Calculated properties

| Crystal | Case | Functional | Remark | Result |
|---|---|---|---|---|
| near-interface P_In in the pseudomorphic In0.5Ga0.5As/InP(001) heterostructure | 3.8 Å into the InP from interface 1, at a site bonded to 4 P | HSE06 hybrid DFT | one site in one model; one charge is only metastable; this method missed its lab check; includes rebonding | vertical level above valence band of In0.5Ga0.5As (charge -1 to 0) 0.85 eV; relaxation energy after the vertical transition (charge -1 to 0) 0.41 eV; mass-weighted displacement ΔQ between the charge states (0/-1) 10.4 amu^½ Å |
| missing As atom near the interface of Al2O3 on In0.5Ga0.5As(001) terminated by cations | 2.0 Å into the In0.5Ga0.5As from interface 1, the upper cation-terminated (001) face of In0.5Ga0.5As against Al2O3, at a site bonded to 2 Ga + 2 In | HSE06 hybrid DFT | one site in one model; one charge is only metastable; includes a wider rearrangement of the stack; this method missed its lab check; includes rebonding | vertical level above valence band of In0.5Ga0.5As (charge +2 to +1) 0.60 eV; relaxation energy after the vertical transition (charge +2 to +1) 1.69 eV; mass-weighted displacement ΔQ between the charge states (+2/+1) 56.1 amu^½ Å |